[r²SCAN+U] Li₂CoOF₃ [P4₁]: mean Bader basin volume (Li) = 3.0 Å³, mean Bader basin volume (Co) = 7.7 Å³, mean Bader basin volume (O) = 14.3 Å³, mean Bader basin volume (F) = 14.3 Å³
[DFT (r2SCAN)] HfTaIr [Pmmn]: mean Bader basin volume (Hf) = 13.7 Å³, mean Bader basin volume (Ta) = 16.1 Å³, mean Bader basin volume (Ir) = 24.6 Å³
[DFT (r2SCAN)] YPd [Cmcm]: mean Bader basin volume (Y) = 16.2 Å³, mean Bader basin volume (Pd) = 28.4 Å³
[r²SCAN+rVV10] CsAuTe₃ [C2/c]: mean Bader basin volume (Cs) = 38.3 Å³, mean Bader basin volume (Au) = 30.2 Å³, mean Bader basin volume (Te) = 39.7 Å³
[r²SCAN+rVV10] C₆H₆ClN [P2₁/c]: mean Bader basin volume (C) = 10.0 Å³, mean Bader basin volume (H) = 6.2 Å³, mean Bader basin volume (N) = 15.8 Å³, mean Bader basin volume (Cl) = 29.2 Å³
[DFT (r2SCAN)] Ti₂MnNiPt₂Al₂ [P4̄m2]: mean Bader basin volume (Ti) = 9.1 Å³, mean Bader basin volume (Mn) = 14.6 Å³, mean Bader basin volume (Ni) = 14.8 Å³, mean Bader basin volume (Pt) = 25.2 Å³, mean Bader basin volume (Al) = 6.1 Å³
[DFT (r2SCAN)] Fe₃Pt₅ [C2/c]: mean Bader basin volume (Fe) = 9.9 Å³, mean Bader basin volume (Pt) = 17.1 Å³
[r²SCAN+U] brownmillerite-type Ca₂MnGaO₅ [Pnma]: mean Bader basin volume (Ca) = 11.6 Å³, mean Bader basin volume (Mn) = 7.7 Å³, mean Bader basin volume (Ga) = 9.2 Å³, mean Bader basin volume (O) = 14.1 Å³
[DFT (r2SCAN)] CoAu3Al6 [P3m1]: mean Bader basin volume (Co) = 24.3 Å³, mean Bader basin volume (Au) = 31.1 Å³, mean Bader basin volume (Al) = 7.5 Å³
[DFT (r2SCAN)] CoZr6N4 [Cmcm]: mean Bader basin volume (Co) = 22.2 Å³, mean Bader basin volume (Zr) = 13.3 Å³, mean Bader basin volume (N) = 12.7 Å³
[DFT (r2SCAN)] MoCo₂Rh [Amm2]: mean Bader basin volume (Mo) = 13.0 Å³, mean Bader basin volume (Co) = 11.2 Å³, mean Bader basin volume (Rh) = 14.8 Å³
[DFT (r2SCAN)] Sr₂Au₆ZnGe [C2/m]: mean Bader basin volume (Sr) = 19.7 Å³, mean Bader basin volume (Au) = 26.4 Å³, mean Bader basin volume (Zn) = 14.3 Å³, mean Bader basin volume (Ge) = 18.4 Å³
[r²SCAN+U] SrLaMo₂O₈ [I4̄]: mean Bader basin volume (Sr) = 16.2 Å³, mean Bader basin volume (La) = 17.8 Å³, mean Bader basin volume (Mo) = 10.6 Å³, mean Bader basin volume (O) = 14.7 Å³
[DFT (r2SCAN)] Ta₆Nb₃Pt [P2₁/m]: mean Bader basin volume (Ta) = 17.4 Å³, mean Bader basin volume (Nb) = 16.7 Å³, mean Bader basin volume (Pt) = 22.2 Å³
[DFT (r2SCAN)] Hf₄Rh₅Ir [C2/m]: mean Bader basin volume (Hf) = 12.4 Å³, mean Bader basin volume (Rh) = 18.6 Å³, mean Bader basin volume (Ir) = 21.1 Å³
[r²SCAN+rVV10] Cs₄SrSn₃Te₉ [R3]: mean Bader basin volume (Cs) = 41.9 Å³, mean Bader basin volume (Sr) = 21.3 Å³, mean Bader basin volume (Sn) = 25.9 Å³, mean Bader basin volume (Te) = 50.4 Å³
[r²SCAN+U+rVV10] MnFeBr₆ [C2/c]: mean Bader basin volume (Mn) = 10.7 Å³, mean Bader basin volume (Fe) = 10.3 Å³, mean Bader basin volume (Br) = 33.4 Å³
[DFT (r2SCAN)] Mg₃Pd₂Zn₂Ga₄ [P3̄m1]: mean Bader basin volume (Mg) = 6.1 Å³, mean Bader basin volume (Pd) = 24.6 Å³, mean Bader basin volume (Zn) = 19.6 Å³, mean Bader basin volume (Ga) = 21.0 Å³
[r²SCAN+U] In₃CrO₆ [R3̄]: mean Bader basin volume (In) = 12.2 Å³, mean Bader basin volume (Cr) = 7.8 Å³, mean Bader basin volume (O) = 13.0 Å³
[DFT (r2SCAN)] Bi₆MgNb₃O₁₈ [P1]: mean Bader basin volume (Bi) = 18.3 Å³, mean Bader basin volume (Mg) = 4.8 Å³, mean Bader basin volume (Nb) = 9.4 Å³, mean Bader basin volume (O) = 13.6 Å³
[r²SCAN+rVV10] CaLa₃S₄ [Pm3̄m]: mean Bader basin volume (Ca) = 14.1 Å³, mean Bader basin volume (La) = 22.3 Å³, mean Bader basin volume (S) = 29.3 Å³
[DFT (r2SCAN)] Mn2N [C2/m]: mean Bader basin volume (Mn) = 11.5 Å³, mean Bader basin volume (N) = 10.1 Å³
[DFT (r2SCAN)] Sc₂MoIr₅B₂ [P4/mbm]: mean Bader basin volume (Sc) = 9.5 Å³, mean Bader basin volume (Mo) = 13.4 Å³, mean Bader basin volume (Ir) = 18.4 Å³, mean Bader basin volume (B) = 6.7 Å³
[DFT (r2SCAN)] YPd₃Si₂ [C2/m]: mean Bader basin volume (Y) = 15.0 Å³, mean Bader basin volume (Pd) = 18.6 Å³, mean Bader basin volume (Si) = 14.5 Å³
[DFT (r2SCAN)] Y₂PdAu₈ [Immm]: mean Bader basin volume (Y) = 13.8 Å³, mean Bader basin volume (Pd) = 16.2 Å³, mean Bader basin volume (Au) = 21.5 Å³
[DFT (r2SCAN)] La4Pd10In21 [C2/m]: mean Bader basin volume (La) = 22.8 Å³, mean Bader basin volume (Pd) = 21.6 Å³, mean Bader basin volume (In) = 21.6 Å³
[DFT (r2SCAN)] Li2CaTa2O7 [Cmcm]: mean Bader basin volume (Li) = 3.1 Å³, mean Bader basin volume (Ca) = 11.7 Å³, mean Bader basin volume (Ta) = 9.0 Å³, mean Bader basin volume (O) = 14.6 Å³
[DFT (r2SCAN)] RbKCrO₄ [P2₁/m]: mean Bader basin volume (Rb) = 25.6 Å³, mean Bader basin volume (K) = 18.7 Å³, mean Bader basin volume (Cr) = 7.2 Å³, mean Bader basin volume (O) = 17.8 Å³
[DFT (r2SCAN)] TiMn₂P₁₂ [C2/c]: mean Bader basin volume (Ti) = 10.0 Å³, mean Bader basin volume (Mn) = 9.7 Å³, mean Bader basin volume (P) = 16.2 Å³
[r²SCAN+rVV10] KPaP₂ [R3̄m]: mean Bader basin volume (K) = 21.9 Å³, mean Bader basin volume (Pa) = 20.9 Å³, mean Bader basin volume (P) = 33.5 Å³
[DFT (r2SCAN)] Ba₃Ir₄Zn₂ [C2/m]: mean Bader basin volume (Ba) = 27.3 Å³, mean Bader basin volume (Ir) = 25.7 Å³, mean Bader basin volume (Zn) = 17.0 Å³
[DFT (r2SCAN)] NbFeAl [Imma]: mean Bader basin volume (Nb) = 16.4 Å³, mean Bader basin volume (Fe) = 17.9 Å³, mean Bader basin volume (Al) = 9.3 Å³